First-principles data

| Crystal | Space group | Case | Method | Average volume per atom [Å^3/atom] |
|---|---|---|---|---|
| MgZnO2 | P3m1 | - | SevenNet-l3i5 (machine-learned potential) | 12 |
| NiRu3Si3 | Pnma, no. 62 | - | GGA-PBE | 12 |
| InGaAlSb3 | Imm2 | +1% biaxial strain in the (100) plane | GGA-PBE | 33 |
| O4SbV | Cmmm, no. 65 | - | GGA-PBEsol | 11 |